Calculated properties

a-InGaZnO4 at a low density of 5.53 g/cm³, O atom (bonded to 1 Ga and 2 Zn; 3.23 Å from the defect) at an O vacancy (charge +2; the missing O was bonded to 1 In, 1 Ga and 1 Zn; nearest metals Ga at 1.8 Å, Zn at 1.8 Å, In at 2.2 Å, Zn at 2.8 Å and Zn at 3.3 Å) by r2SCAN (remark: not checked against measurements; a learned potential made the glass; without the cell's charged background, about 0.2 eV higher per unit of positive charge; with the core hole its sign may differ) => initial-state O 1s binding-energy shift (relative to its element's mean in the defect-free film) -0.34 eV, initial-state O 1s binding-energy shift (relative to the same atom without the defect) -0.16 eV